Calculated properties

VAl12 (space group Im-3)
functional: r²SCAN
a: 7.526 Å

CuInAl4O8 (space group F-43m), neutral F interstitial, 28-atom cell
functional: r²SCAN
largest displacement of a host atom: 1.054 Å

Co5Ga4Al (space group P4/mmm), (110) surface, 4.0 Å film
functional: r²SCAN
remark: doubtful
E$_{vac}$ − E$_{F}$: 4.59 eV

NiAuSn6 (space group R-3)
functional: SOGGA
D(E) averaged from about 0.2 eV below to about 0.2 eV above E$_{F}$: 0.415 states/eV per atom

Cu2CdGeTe4 (space group I-42m), Mg substituting for Cd, 1 in 4
functional: MACE-MPA-0 (machine-learned potential)
substitution energy E$_{sub}$: -0.75 eV

Ge2 Sn1 (space group I4$_{1}$/amd), (001) face, H-passivated thin film, t = 13.5 Å
functional: HISS
computed minimum vertical band gap: 1.101 eV

Ba1 Ga1 Pd1, slab model of the (110) surface, ~10 Å thick, indexed on the ordered crystal's axes, outermost Ba replaced by Ca
functional: WC
D(E) averaged from about 0.2 eV below to about 0.2 eV above E$_{F}$: 0.602 states/eV per atom

cubic K$_{2}$IrBr$_{6}$
functional: HSE12s
D(E) averaged from about 0.4 eV below to about 0.4 eV above E$_{F}$: 0.840 states/eV per atom

Br1 In1 O4 Sb2 (space group P4/mmm)
functional: HSE
strong optical absorption onset E$_{onset}$ at 10 μm⁻¹: 3.616 eV
power reflection coefficient at 589 nm: 18.30 %
real part of the complex refractive index at 589 nm: 2.495
Im(ñ) at 589 nm: 0.000
real part of the complex refractive index at 193 nm: 2.468
Im(ñ) at 193 nm: 2.132

Ba1 Bi1 O3 (space group P$\bar{1}$), substitutional antimony impurity at the bismuth site (Sb$_{\mathrm{Bi}}$) (site 2 of 2), 1 of 6 replaced
functional: LDA
remark: doubtful: it includes the strain energy of another functional's geometry
substitution energy E$_{sub}$: -2.30 eV

In2S2Se, neutral Se vacancy in a sheet, 35-atom cell
functional: PBEsol+D3
E$_{vac}$ − E$_{F}$: 5.27 eV

MgCu4Sn-type MgPrNi$_{4}$, neutral nickel antisite on the magnesium site (Ni$_{\mathrm{Mg}}$), relative to the pure elements, supercell of 24 atoms
functional: GGA-PBEsol
formation enthalpy: 0.66 eV